Relaxed structures from a DFT study of interstitial K near the interface of Si4O5N2 on Si(001)

They can include metastable forms and reference structures, such as a clean host or a free molecule. Learned potentials proposed many of the starting structures, and made any amorphous part.

A periodic cell (H12KN44O108Si308, net moment 1 μB), relaxed in HSE06:
473
Lattice="11.5491 11.5491 0 -11.5491 11.5491 0 -0.5436 -0.5228 28.8671" pbc="T T T"
O -0.614 7.216 0.141
O -0.633 18.816 0.172
K 2.187 5.058 0.352
O -11.205 11.33 0.372
O 3.291 11.329 0.379
O 0.401 11.392 0.35
O -8.134 11.114 0.495
Si -1.243 11.43 0.542
Si 10.267 11.417 0.525
Si -2.195 3.791 0.58
O 4.843 6.024 0.622
Si -2.243 15.379 0.574
O 5.131 17.581 0.627
Si -6.974 7.55 0.702
Si 4.532 7.611 0.728
Si -6.503 11.183 0.69
Si 4.935 11.249 0.654
Si -6.445 14.719 0.725
Si 2.227 15.187 0.667
Si 5.221 14.863 0.839
Si -2.046 7.439 0.99
Si -2.074 18.989 1.009
Si -9.68 11.444 1.089
Si 2.275 19.193 1.063
Si 1.843 11.492 1.171
Si 2.287 7.906 1.275
O 5.642 8.06 1.819
Si -1.983 13.347 1.843
O -5.966 8.044 1.886
Si 9.56 13.323 1.86
Si -1.969 9.568 1.984
Si 9.546 9.572 1.978
Si -6.233 16.704 1.988
Si 1.793 17.127 2.038
Si 5.49 13.021 2.142
Si 5.456 16.805 2.074
Si 1.836 1.969 2.158
Si -2.203 5.515 2.214
Si -6.051 12.998 2.154
Si -2.196 17.058 2.232
Si 5.564 9.652 2.308
Si 1.853 13.495 2.263
Si -5.95 9.627 2.353
Si 1.808 21.058 2.37
Si 1.796 9.696 2.572
Si 1.725 6.354 2.921
Si -3.964 13.278 3.281
Si 7.581 13.271 3.287
Si -0.156 1.854 3.408
Si -4.167 5.61 3.444
Si -3.888 9.63 3.442
Si 7.629 9.646 3.42
Si -0.191 13.436 3.435
Si -4.235 17.125 3.365
Si -0.162 17.119 3.435
Si 3.633 17.124 3.534
Si -0.204 21.019 3.523
Si -0.329 5.61 3.618
Si -0.252 9.487 3.607
Si -7.891 13.278 3.595
Si 3.712 13.289 3.65
Si 3.724 5.553 3.685
Si -7.862 9.582 3.733
Si 3.744 9.581 3.803
Si 7.478 7.586 4.696
Si -4.07 15.207 4.738
Si -4.043 7.606 4.753
Si -3.962 11.49 4.837
Si -0.208 11.491 4.834
Si 7.587 11.487 4.84
Si 11.36 11.461 4.794
Si 7.497 15.2 4.756
Si -0.201 19.061 4.815
Si -0.185 3.669 4.903
Si -0.263 7.554 4.95
Si 3.701 15.248 4.938
Si -0.179 15.275 4.88
Si 3.687 19.086 4.883
Si 3.739 7.543 4.972
Si -7.906 11.466 5.04
Si -7.849 15.175 4.978
Si 3.674 11.474 5.092
Si -2.154 19.079 6.128
Si -2.146 3.7 6.197
Si 1.732 7.543 6.228
Si -5.923 7.571 6.198
Si -9.878 11.441 6.25
Si -5.898 11.439 6.223
Si -2.09 11.482 6.236
Si 9.481 11.454 6.207
Si -5.897 15.219 6.249
Si 1.744 15.242 6.249
Si 5.645 15.24 6.235
Si -2.15 15.274 6.17
Si 1.727 19.093 6.191
Si 1.737 3.684 6.271
Si -2.199 7.583 6.251
Si 5.684 7.598 6.25
Si 1.676 11.444 6.267
Si 5.68 11.456 6.261
Si 9.434 9.482 7.508
Si -2.135 17.194 7.55
Si 1.706 21.035 7.536
Si 1.717 1.774 7.628
Si -5.903 5.644 7.566
Si -2.136 5.634 7.578
Si 1.744 5.632 7.606
Si -5.936 9.5 7.56
Si -2.134 9.533 7.576
Si 1.709 9.491 7.56
Si 5.639 9.519 7.598
Si -5.916 13.315 7.615
Si 1.724 13.34 7.624
Si 5.633 13.343 7.622
Si 9.444 13.344 7.598
Si -2.109 13.378 7.597
Si -5.898 17.187 7.572
Si 1.744 17.19 7.584
Si -0.196 5.639 8.946
Si 3.701 5.642 8.93
Si -7.906 9.507 8.871
Si -4.037 9.522 8.949
Si -0.195 9.506 8.925
Si 3.653 9.512 8.887
Si 7.554 9.512 8.939
Si -7.872 13.308 8.928
Si 3.678 13.315 8.932
Si -0.197 17.192 8.927
Si 3.695 17.192 8.921
Si -0.197 21.041 8.896
Si -0.19 1.783 8.973
Si -4.024 5.641 8.97
Si -4.018 13.322 8.972
Si -0.188 13.344 8.966
Si 7.535 13.322 8.973
Si -4.015 17.191 8.963
Si -0.181 -0.16 10.315
Si -4.031 3.696 10.295
Si -0.174 3.701 10.305
Si -7.889 7.608 10.252
Si -4.023 7.597 10.291
Si -0.175 7.6 10.28
Si 3.658 7.609 10.261
Si 7.531 7.594 10.289
Si -7.892 11.389 10.289
Si -0.176 11.407 10.324
Si 3.66 11.396 10.296
Si 7.528 11.405 10.345
Si -7.863 15.232 10.266
Si -4.029 15.247 10.291
Si 3.683 15.239 10.267
Si -0.173 15.26 10.298
Si -0.176 19.147 10.267
Si -4.036 11.412 10.353
Si -2.111 3.656 11.623
Si 1.773 3.667 11.638
Si -2.088 7.62 11.629
Si -5.972 7.671 11.611
Si 5.58 7.674 11.61
Si -5.954 15.245 11.635
Si -2.108 15.206 11.619
Si 1.771 15.22 11.638
Si 5.593 15.244 11.637
Si 1.746 19.117 11.643
Si -2.085 19.166 11.626
Si 1.746 7.571 11.658
Si -9.79 11.384 11.684
Si -5.996 11.404 11.677
Si -2.093 11.406 11.693
Si 1.763 11.392 11.693
Si 5.564 11.399 11.672
Si 9.46 11.405 11.695
Si -2.066 5.627 12.838
Si -6.015 5.706 12.846
Si 5.535 5.709 12.84
Si -2.063 17.176 12.838
Si 1.758 5.597 12.961
Si -5.989 13.322 13.023
Si 5.56 13.319 13.021
Si 1.758 17.152 12.956
Si -2.104 1.774 13.057
Si 1.746 1.762 13.054
Si -9.747 9.463 13.067
Si -5.936 9.53 13.112
Si -2.098 9.502 13.074
Si 1.801 9.472 13.081
Si 5.613 9.531 13.114
Si 9.445 9.499 13.074
Si -2.102 13.324 13.056
Si 1.747 13.316 13.06
Si -4.033 5.784 14.03
Si -4.034 17.339 14.023
Si -0.213 5.448 14.241
Si -0.207 17.001 14.241
Si 3.698 5.682 14.302
Si 3.692 17.232 14.303
Si -0.183 1.716 14.432
Si -0.154 9.428 14.398
Si -4.066 13.285 14.374
Si -0.182 13.268 14.437
Si 7.48 13.283 14.374
Si -7.88 13.369 14.433
Si 3.67 13.37 14.436
Si -0.15 20.965 14.382
Si -7.843 9.457 14.516
Si 3.71 9.463 14.525
Si -3.99 9.626 14.505
Si 7.552 9.629 14.511
Si -4.223 3.87 15.272
Si -4.218 15.425 15.264
Si -0.124 7.37 15.521
Si -0.122 18.918 15.527
Si -4.016 7.548 15.58
Si 7.53 7.548 15.58
Si 3.608 3.817 15.734
Si 3.6 15.368 15.736
Si -0.271 3.621 15.82
Si -11.738 11.308 15.779
Si -0.189 11.324 15.805
Si -7.826 11.446 15.797
Si 3.726 11.454 15.81
Si -0.259 15.178 15.819
Si -7.812 7.476 15.868
Si 3.741 7.474 15.866
Si -3.922 11.534 16.035
Si 7.609 11.542 16.044
Si -2.49 3.862 16.737
Si -2.474 15.424 16.718
Si -2.062 7.078 16.765
Si -5.924 15.997 16.78
Si 5.614 16.002 16.776
Si -2.064 18.631 16.766
Si -5.764 6.8 16.937
Si 5.786 6.796 16.942
Si 1.69 6.882 16.909
Si 1.69 18.434 16.923
Si 1.695 4.383 17.036
Si -9.814 11.731 17
Si 1.741 11.744 17.014
H -9.832 13.23 17
H 1.722 13.243 17.012
Si 1.699 15.93 17.058
Si -5.968 11.495 17.267
Si 5.566 11.514 17.304
N -2.258 5.426 17.406
Si 9.671 11.497 17.433
N -2.256 16.981 17.411
Si -1.874 11.51 17.473
O -3.237 14.299 17.717
O -3.265 2.757 17.756
O 1.384 7.836 18.218
O -6.175 10.111 18.186
O 5.355 10.122 18.206
O 1.382 19.393 18.228
N -5.895 12.9 18.35
O -5.491 15.493 18.318
O 6.025 15.503 18.32
N -1.782 7.63 18.402
O -2.082 10.225 18.442
O 9.452 10.234 18.428
N 5.627 12.9 18.414
N -1.792 19.188 18.402
O -1.291 1.105 18.468
O 1.969 3.724 18.52
O -5.254 6.965 18.494
O 6.294 6.968 18.498
O -1.317 12.655 18.542
Si -4.632 14.134 18.549
O 1.974 15.263 18.541
Si 6.881 14.15 18.581
Si -1.846 6.007 18.939
Si -1.851 17.566 18.945
Si -9.705 11.497 19.333
Si 1.837 11.5 19.349
Si -2.162 8.934 19.409
Si -2.174 20.495 19.402
O -0.415 5.449 19.452
Si -7.113 9.945 19.524
Si 4.422 9.946 19.546
O -0.42 17.012 19.463
O -8.128 8.676 19.553
O 3.416 8.671 19.554
N -7.985 11.449 19.552
N 3.55 11.448 19.603
Si 1.812 8.373 19.673
Si -7.001 12.873 19.702
Si 1.816 19.928 19.683
Si 4.523 12.873 19.781
N 1.047 1.494 19.912
Si -4.404 7.054 19.874
N 1.04 13.039 19.94
Si -4.408 18.613 19.879
Si -0.679 1.322 19.971
Si 1.926 3.041 19.99
N -3.745 8.655 20.007
N 7.794 8.669 20.007
N 1.189 9.988 20.04
Si -0.683 12.863 20.04
O -4.107 13.821 20.037
Si 1.914 14.593 20.02
N -3.056 5.921 20.12
N -10.35 9.998 20.057
O 7.375 13.864 20.084
N -3.058 17.484 20.13
N -8.055 14.067 20.5
N 3.47 14.072 20.567
O 1.365 7.101 20.666
O -1.171 9.025 20.743
O 1.364 18.659 20.676
O -1.18 20.594 20.732
O -1.437 2.499 20.791
Si 0.455 5.703 20.8
O -6.132 9.712 20.787
O 5.403 9.704 20.806
O -3.964 11.222 20.821
O 7.541 11.243 20.803
Si 0.447 17.264 20.815
O 1.337 4.296 20.947
H -5.401 6.827 20.924
H 6.144 6.839 20.929
O -0.928 11.535 20.915
O 10.611 11.555 20.859
O -1.396 14.03 20.915
O 1.321 15.852 20.961
Si -4.532 9.728 21.063
Si 7.004 9.739 21.065
Si -0.092 10.184 21.173
N -6.166 12.69 21.233
Si -4.487 12.718 21.179
Si 7.021 12.73 21.208
Si -0.109 21.757 21.161
N 5.347 12.701 21.327
Si -2.522 5.64 21.723
Si -2.528 17.205 21.736
N -0.785 5.876 22.019
H -8.649 12.059 22.003
Si -7.644 13.124 21.971
N -0.792 17.437 22.033
H 2.88 12.067 22.081
Si 3.865 13.151 22.066
Si -2.3 2.642 22.177
O -2.88 4.142 22.209
O -2.903 15.71 22.22
Si -2.305 14.215 22.268
O -3.583 13.22 22.42
O 7.968 13.216 22.416
O -3.455 6.667 22.56
O -4.247 9.24 22.594
O 7.304 9.262 22.596
O -3.458 18.24 22.567
O 0.552 10.348 22.665
O -11.07 10.393 22.673
Si -4.326 7.793 23.315
Si 7.218 7.816 23.32
O -1.335 2.293 23.41
O -5.911 7.411 23.38
O 5.629 7.437 23.376
O -7.48 13.508 23.537
O 3.954 13.572 23.64
O -1.419 13.972 23.588
H 1.328 4.804 23.678
Si -0.583 6.163 23.707
H 1.282 16.296 23.728
Si -0.577 17.716 23.724
O -0.752 7.743 24.068
O -0.737 19.294 24.096
Si -10.55 10.887 24.154
Si 1.006 10.874 24.158
H -4.48 4.365 24.332
N 0.869 5.456 24.299
O -9.021 11.448 24.265
H -4.445 15.934 24.345
N 0.865 17.004 24.315
O -1.891 5.533 24.445
O -8.308 8.081 24.352
O 3.217 8.055 24.36
O 2.503 11.486 24.375
O -1.895 17.095 24.454
O 0.037 12.079 24.609
O 0.086 0.562 24.695
Si -6.832 7.5 24.707
Si 4.707 7.501 24.703
Si -7.929 12.534 24.788
Si -1.128 1.615 24.851
N -3.715 7.733 24.917
Si 3.583 12.582 24.918
N -3.732 19.302 24.926
Si -1.066 13.197 24.957
N 0.877 9.466 25.125
N 0.893 21.032 25.125
N -4.433 4.942 25.159
N -4.41 16.515 25.169
Si -3.161 6.073 25.3
Si -3.148 17.654 25.314
O -6.93 6.016 25.389
O 4.632 6.014 25.378
Si -0.642 8.734 25.352
O -6.658 11.78 25.441
O 4.899 11.794 25.437
Si -0.624 20.295 25.37
O -1.758 9.886 25.485
O 9.786 9.878 25.483
O 9.161 12.393 25.505
Si -9.34 8.496 25.554
Si 2.188 8.48 25.56
O -2.325 12.446 25.641
O -0.865 2.871 25.821
N -6.164 8.602 25.847
N 5.356 8.602 25.85
O -8.551 13.57 25.85
Si 1.368 5.528 25.944
Si -4.483 8.816 26.039
N -4.27 10.537 26.037
O -0.524 14.301 25.994
Si 1.356 17.09 25.969
Si 7.037 8.816 26.055
N 7.25 10.53 26.056
O 3.056 13.511 26.133
Si -5.795 5.135 26.174
O 1.806 7.054 26.248
Si -5.777 16.692 26.167
O 1.817 18.618 26.216
Si -2.645 10.996 26.284
Si 8.882 10.989 26.256
O 2.533 4.495 26.413
O 2.492 16.019 26.398
O -0.648 7.86 26.709
O -8.577 9.363 26.67
O 2.939 9.369 26.665
Si -5.619 11.443 26.665
Si 5.908 11.447 26.677
N -6.401 15.2 26.739
O -0.632 19.452 26.742
Si -8.073 14.775 26.835
N 5.126 15.215 26.804
N -2.667 6.115 26.927
N -2.669 17.722 26.94
N 0.02 5.191 26.987
Si 3.427 14.842 27.019
N 0.005 16.792 27.003
Si -0.453 3.531 27.214
Si -7.088 9.089 27.203
Si 4.427 9.088 27.196
O -5.062 12.832 27.286
O 6.452 12.824 27.328
O -5.229 6.011 27.43
Si -1.081 6.458 27.402
Si -0.388 15.153 27.355
Si -1.077 18.053 27.435
O -4.059 8.357 27.543
O -5.249 17.538 27.464
O 7.426 8.356 27.567
O 0.772 2.652 27.751
O 9.21 11.055 27.847
Si -3.894 6.777 27.939
N -6.423 10.517 27.906
N 5.072 10.519 27.907
O -2.325 10.992 27.877
Si -5.465 14.281 27.925
Si 6.116 14.301 27.939
Si -3.913 18.328 27.958
O 4.304 7.87 28.237
O 0.739 14.415 28.232
O -7.153 7.892 28.267
O -1.666 15.119 28.31
O -4.018 3.381 28.423
O -1.496 3.518 28.431
N -8.323 14.133 28.434
Si -9.792 13.092 28.497
O -4.124 14.965 28.505
H 1.236 18.849 28.555
N 3.218 14.559 28.736
H 1.122 7.219 28.811

A periodic cell (H12KN44O108Si308, charge -1), relaxed in HSE06:
473
Lattice="11.5491 11.5491 0 -11.5491 11.5491 0 -0.5436 -0.5228 28.8671" pbc="T T T"
O -0.62 7.222 0.149
O -0.63 18.82 0.171
O 0.398 11.41 0.343
O -11.193 11.3 0.368
O 3.292 11.351 0.37
O -8.152 11.081 0.493
Si -1.243 11.429 0.548
Si 10.278 11.408 0.529
Si -2.195 3.795 0.582
K 1.967 4.95 0.614
O 4.859 6.014 0.618
Si -2.243 15.377 0.58
O 5.132 17.579 0.627
Si -6.974 7.548 0.704
Si 4.536 7.6 0.707
Si -6.519 11.179 0.694
Si 4.932 11.249 0.655
Si -6.45 14.732 0.731
Si 2.23 15.183 0.672
Si 5.226 14.863 0.843
Si -2.052 7.432 1.003
Si -2.071 18.986 1.014
Si -9.685 11.394 1.119
Si 2.277 19.181 1.069
Si 2.302 7.882 1.227
Si 1.842 11.493 1.172
O 5.648 8.061 1.796
Si -1.986 13.343 1.848
O -5.963 8.045 1.882
Si 9.568 13.319 1.858
Si -1.966 9.565 1.993
Si 9.545 9.568 1.983
Si -6.227 16.702 1.991
Si 1.795 17.118 2.043
Si -6.065 12.998 2.15
Si 5.492 13.02 2.143
Si 5.458 16.805 2.078
Si 1.83 1.921 2.154
Si -2.2 5.503 2.225
Si -2.192 17.056 2.237
Si 5.553 9.643 2.305
Si 1.852 13.494 2.265
Si -5.953 9.626 2.357
Si 1.805 21.023 2.399
Si 1.797 9.668 2.525
Si 1.756 6.605 3.099
Si -3.974 13.275 3.279
Si 7.584 13.268 3.285
Si -0.156 1.841 3.415
Si -4.168 5.61 3.443
Si -3.89 9.627 3.443
Si 7.622 9.64 3.415
Si -0.19 13.427 3.439
Si -4.235 17.126 3.36
Si -0.159 17.112 3.437
Si 3.634 17.118 3.536
Si -0.213 21.006 3.537
Si -0.284 5.607 3.568
Si -0.234 9.461 3.597
Si -7.898 13.269 3.601
Si 3.719 5.541 3.656
Si -7.858 9.569 3.746
Si 3.711 13.282 3.651
Si 3.728 9.556 3.788
Si 7.48 7.583 4.696
Si -4.074 15.207 4.734
Si -4.048 7.604 4.757
Si -3.963 11.487 4.836
Si -0.202 11.47 4.824
Si 7.585 11.481 4.837
Si 11.357 11.453 4.8
Si 7.499 15.2 4.753
Si -0.203 19.049 4.825
Si -0.182 3.681 4.88
Si -0.251 7.52 4.932
Si 3.702 15.241 4.938
Si -0.18 15.268 4.88
Si 3.688 19.075 4.892
Si 3.72 7.513 4.953
Si -7.906 11.46 5.044
Si -7.85 15.179 4.963
Si 3.671 11.453 5.078
Si -2.159 19.074 6.129
Si -2.137 3.705 6.183
Si 1.729 7.536 6.212
Si -5.922 7.566 6.201
Si -2.198 7.589 6.238
Si 5.679 7.608 6.235
Si -5.897 11.436 6.226
Si 9.477 11.449 6.21
Si -2.086 11.474 6.228
Si -5.904 15.22 6.24
Si 1.743 15.235 6.249
Si 5.647 15.236 6.234
Si -2.153 15.27 6.166
Si 1.725 19.088 6.194
Si 1.734 3.691 6.259
Si -9.879 11.439 6.253
Si 1.678 11.427 6.265
Si 5.675 11.448 6.253
Si 9.431 9.478 7.509
Si -2.14 17.189 7.549
Si 1.706 21.032 7.537
Si 1.716 1.782 7.619
Si -5.901 5.64 7.566
Si -2.138 5.639 7.565
Si 1.742 5.638 7.602
Si -5.934 9.497 7.562
Si -2.14 9.528 7.573
Si 1.709 9.473 7.563
Si 5.644 9.516 7.596
Si -5.916 13.319 7.611
Si 1.725 13.329 7.618
Si 5.631 13.336 7.615
Si 9.444 13.348 7.589
Si -2.108 13.371 7.59
Si -5.9 17.194 7.557
Si 1.743 17.183 7.584
Si -0.199 5.637 8.937
Si 3.702 5.641 8.92
Si -7.905 9.506 8.871
Si -0.198 9.506 8.919
Si 3.656 9.512 8.882
Si 7.552 9.512 8.941
Si -7.873 13.31 8.922
Si 3.678 13.311 8.928
Si -0.2 17.188 8.924
Si 3.696 17.189 8.92
Si -0.199 21.04 8.896
Si -0.19 1.784 8.965
Si -4.019 5.637 8.966
Si -4.035 9.523 8.95
Si -4.017 13.319 8.968
Si -0.187 13.34 8.961
Si 7.535 13.32 8.966
Si -4.024 17.188 8.957
Si -0.181 -0.158 10.311
Si -4.032 3.694 10.292
Si -0.176 3.702 10.299
Si -7.889 7.606 10.25
Si -4.021 7.595 10.288
Si -0.177 7.598 10.273
Si 3.659 7.607 10.253
Si 7.528 7.591 10.286
Si -7.893 11.39 10.285
Si -0.179 11.403 10.321
Si 3.663 11.392 10.293
Si 7.531 11.406 10.345
Si -7.862 15.234 10.26
Si -4.03 15.245 10.287
Si 3.683 15.235 10.264
Si -0.174 15.256 10.294
Si -0.178 19.145 10.265
Si -4.038 11.412 10.353
Si -2.111 3.654 11.62
Si 1.772 3.668 11.632
Si -2.087 7.618 11.627
Si 1.745 7.57 11.65
Si -5.971 7.669 11.608
Si 5.578 7.673 11.607
Si -5.954 15.243 11.632
Si -2.11 15.203 11.616
Si 1.77 15.218 11.635
Si 5.593 15.241 11.634
Si 1.745 19.116 11.641
Si -2.088 19.164 11.623
Si -9.79 11.385 11.681
Si -5.998 11.405 11.677
Si -2.094 11.406 11.693
Si 1.762 11.39 11.688
Si 5.565 11.4 11.671
Si 9.461 11.407 11.694
Si -2.066 5.626 12.836
Si -6.014 5.705 12.844
Si 5.535 5.707 12.838
Si -2.063 17.174 12.836
Si 1.758 5.597 12.956
Si -5.991 13.322 13.023
Si 5.561 13.318 13.02
Si 1.757 17.15 12.954
Si -2.103 1.774 13.058
Si 1.746 1.764 13.05
Si -9.747 9.464 13.065
Si -5.936 9.53 13.11
Si -2.099 9.501 13.072
Si 1.8 9.47 13.076
Si 5.613 9.53 13.11
Si 9.445 9.498 13.071
Si -2.104 13.324 13.056
Si 1.746 13.314 13.057
Si -4.033 5.783 14.028
Si -4.034 17.337 14.022
Si -0.212 5.448 14.239
Si -0.208 17 14.24
Si 3.697 5.681 14.299
Si 3.692 17.232 14.301
Si -0.181 1.718 14.431
Si -0.154 9.428 14.396
Si -4.067 13.285 14.374
Si -0.183 13.268 14.436
Si 7.48 13.284 14.375
Si -7.881 13.37 14.432
Si 3.67 13.37 14.434
Si -0.15 20.965 14.38
Si -7.842 9.457 14.515
Si 3.709 9.463 14.521
Si -3.991 9.626 14.504
Si 7.552 9.628 14.509
Si -4.223 3.871 15.273
Si -4.219 15.425 15.266
Si -0.124 7.37 15.521
Si -0.121 18.918 15.525
Si -4.016 7.548 15.579
Si 7.531 7.548 15.578
Si 3.607 3.817 15.734
Si 3.6 15.368 15.735
Si -0.271 3.622 15.82
Si -11.737 11.309 15.779
Si -0.19 11.323 15.803
Si -7.826 11.447 15.797
Si 3.725 11.453 15.808
Si -0.26 15.177 15.818
Si -7.811 7.476 15.866
Si 3.741 7.474 15.863
Si -3.924 11.534 16.037
Si 7.609 11.541 16.043
Si -2.489 3.863 16.737
Si -2.475 15.425 16.72
Si -2.062 7.078 16.765
Si -5.926 15.998 16.78
Si 5.614 16.002 16.775
Si -2.063 18.632 16.765
Si -5.763 6.8 16.937
Si 5.786 6.797 16.939
Si 1.691 6.883 16.909
Si 1.691 18.434 16.922
Si 1.695 4.384 17.037
Si -9.814 11.73 17.001
Si 1.74 11.743 17.013
H -9.832 13.23 17.005
H 1.723 13.243 17.014
Si 1.699 15.93 17.056
Si -5.969 11.498 17.269
Si 5.566 11.514 17.302
N -2.258 5.427 17.409
Si 9.672 11.498 17.433
N -2.255 16.982 17.411
Si -1.874 11.511 17.472
O -3.238 14.302 17.723
O -3.265 2.758 17.757
O 1.385 7.837 18.219
O -6.177 10.114 18.189
O 5.355 10.122 18.206
O 1.384 19.395 18.229
O -5.494 15.494 18.32
O 6.024 15.503 18.32
N -1.783 7.632 18.403
O -2.081 10.227 18.444
O 9.456 10.235 18.43
N -5.897 12.901 18.357
N 5.627 12.9 18.413
N -1.79 19.189 18.403
O -1.292 1.107 18.47
O 1.97 3.725 18.523
O -5.252 6.967 18.494
O 6.297 6.969 18.496
O -1.318 12.656 18.543
O 1.974 15.263 18.541
Si -4.635 14.137 18.553
Si 6.881 14.151 18.579
Si -1.846 6.009 18.941
Si -1.849 17.567 18.945
Si -9.706 11.499 19.335
Si 1.836 11.5 19.347
Si -2.162 8.935 19.41
Si -2.172 20.497 19.403
O -0.416 5.452 19.456
Si -7.114 9.948 19.528
Si 4.422 9.947 19.546
O -0.419 17.013 19.463
O -8.128 8.678 19.556
O 3.417 8.672 19.556
N 3.549 11.448 19.604
N -7.986 11.451 19.558
Si 1.812 8.373 19.673
Si -7.002 12.875 19.711
Si 1.815 19.93 19.684
Si 4.523 12.874 19.78
N 1.046 1.495 19.914
Si -4.403 7.056 19.875
N 1.04 13.04 19.94
Si -4.406 18.615 19.878
Si -0.68 1.324 19.972
Si 1.925 3.044 19.993
N -3.745 8.658 20.009
N 7.796 8.671 20.006
N 1.189 9.989 20.04
Si -0.683 12.863 20.04
O -4.112 13.826 20.042
Si 1.914 14.593 20.019
N -3.056 5.924 20.123
N -10.351 9.999 20.059
O 7.375 13.865 20.083
N -3.057 17.485 20.129
N -8.057 14.069 20.508
N 3.471 14.072 20.567
O 1.365 7.103 20.667
O -1.17 9.026 20.744
O 1.364 18.659 20.677
O -1.179 20.596 20.735
O -1.438 2.501 20.794
Si 0.453 5.706 20.805
O -6.132 9.714 20.79
O 5.404 9.706 20.805
O -3.967 11.225 20.822
O 7.542 11.245 20.803
Si 0.447 17.264 20.816
O 1.335 4.298 20.949
H -5.402 6.83 20.924
H 6.145 6.84 20.926
O -0.928 11.535 20.914
O 10.609 11.556 20.86
O -1.396 14.03 20.918
O 1.321 15.852 20.961
Si -4.532 9.73 21.065
Si 7.006 9.741 21.065
Si -0.092 10.184 21.175
N -6.168 12.694 21.242
Si -4.489 12.722 21.184
Si 7.021 12.732 21.207
Si -0.108 21.761 21.165
N 5.347 12.701 21.326
Si -2.521 5.645 21.727
Si -2.528 17.206 21.736
N -0.785 5.882 22.023
H -8.648 12.06 22.011
Si -7.646 13.129 21.982
N -0.791 17.437 22.033
H 2.881 12.067 22.08
Si 3.865 13.151 22.066
Si -2.301 2.645 22.18
O -2.88 4.146 22.21
O -2.903 15.711 22.218
Si -2.304 14.217 22.271
O -3.582 13.221 22.423
O 7.966 13.22 22.416
O -3.457 6.674 22.558
O -4.246 9.245 22.596
O 7.307 9.264 22.595
O -3.459 18.244 22.563
O -11.068 10.404 22.675
O 0.553 10.352 22.665
Si -4.326 7.797 23.32
Si 7.219 7.817 23.321
O -1.339 2.295 23.413
O -5.911 7.416 23.381
O 5.631 7.44 23.372
O -7.488 13.519 23.546
O 3.956 13.573 23.639
O -1.419 13.976 23.592
H 1.312 4.798 23.699
Si -0.584 6.172 23.714
H 1.262 16.274 23.738
Si -0.576 17.717 23.725
O -0.755 7.752 24.071
O -0.732 19.295 24.094
Si -10.551 10.897 24.161
Si 1.005 10.879 24.16
H -4.475 4.368 24.336
N 0.866 5.469 24.308
O -9.025 11.464 24.276
H -4.444 15.935 24.346
N 0.866 17.003 24.314
O -1.897 5.541 24.443
O -8.308 8.082 24.35
O 3.219 8.061 24.359
O 2.502 11.492 24.373
O -1.897 17.097 24.45
O 0.036 12.084 24.607
O 0.082 0.569 24.701
Si -6.832 7.502 24.71
Si 4.71 7.507 24.702
Si -7.932 12.549 24.806
Si -1.13 1.624 24.86
N -3.716 7.738 24.92
Si 3.585 12.584 24.92
N -3.728 19.304 24.924
Si -1.067 13.2 24.962
N 0.877 9.473 25.128
N 0.893 21.036 25.122
N -4.433 4.947 25.161
N -4.41 16.516 25.169
Si -3.16 6.078 25.307
Si -3.148 17.655 25.316
O -6.929 6.018 25.389
O 4.639 6.022 25.377
Si -0.642 8.74 25.358
O -6.66 11.782 25.442
O 4.902 11.795 25.434
Si -0.623 20.298 25.369
O -1.759 9.892 25.489
O 9.788 9.882 25.477
O 9.162 12.398 25.514
Si -9.341 8.498 25.551
Si 2.192 8.489 25.561
O -2.328 12.448 25.643
O -0.872 2.886 25.822
N -6.167 8.603 25.849
N 5.363 8.613 25.84
O -8.54 13.581 25.876
Si 1.367 5.54 25.957
Si -4.486 8.818 26.045
N -4.275 10.54 26.041
O -0.524 14.303 25.997
Si 1.357 17.089 25.971
Si 7.042 8.819 26.054
N 7.255 10.533 26.056
O 3.057 13.514 26.132
Si -5.795 5.137 26.177
O 1.803 7.069 26.247
Si -5.776 16.695 26.171
O 1.814 18.619 26.211
Si -2.649 10.999 26.291
Si 8.886 10.99 26.261
O 2.537 4.509 26.391
O 2.494 16.02 26.398
O -0.65 7.866 26.713
O -8.58 9.363 26.668
O 2.948 9.378 26.662
Si -5.624 11.445 26.671
Si 5.908 11.446 26.678
N -6.403 15.209 26.748
O -0.631 19.454 26.739
N 5.127 15.216 26.805
N -2.665 6.12 26.931
Si -8.082 14.804 26.859
N -2.665 17.724 26.939
N 0.022 5.198 26.998
Si 3.429 14.844 27.024
N 0.006 16.793 27.005
Si -0.446 3.538 27.217
Si -7.092 9.089 27.206
Si 4.435 9.087 27.194
O -5.067 12.834 27.286
O 6.45 12.825 27.325
O -5.227 6.014 27.43
Si -1.079 6.465 27.413
Si -0.387 15.154 27.362
Si -1.075 18.055 27.437
O -4.062 8.358 27.547
O -5.24 17.543 27.461
O 7.434 8.36 27.564
O 0.774 2.65 27.741
O 9.222 11.047 27.848
Si -3.893 6.778 27.948
N -6.432 10.518 27.909
N 5.077 10.519 27.907
O -2.332 10.995 27.882
Si -5.47 14.282 27.933
Si 6.12 14.302 27.94
Si -3.908 18.332 27.961
O 4.328 7.853 28.212
O 0.744 14.417 28.232
O -7.16 7.887 28.264
O -1.666 15.117 28.314
O -4.006 3.375 28.407
O -1.482 3.524 28.444
Si -9.775 13.089 28.473
N -8.344 14.185 28.459
O -4.123 14.959 28.508
H 1.235 18.848 28.563
N 3.222 14.559 28.738
H 1.156 7.137 28.762
